Simulation summary

Formula & Case & Theory & Remark & Cl 2p3/2 XPS chemical shift referenced to the Cl atom bonded to S in the free SOCl$_2$ molecule [eV] \\
\hline
HfO$_2$ (amorphous, 6.7 surface OH per nm²) & Cl atom (bonded to S; accepting an H bond from O; one of 2 alike) of intact adsorbed SOCl2, coverage 0.84 per nm² & HSE06 ΔSCF on r²SCAN+rVV10 geometries & not checked against measurements; one small patch, and a learned potential made the glass; at best metastable, as a reacted form is lower; less sure, as electrons probably drifted into a level that the hole pulls down & -1.82 \\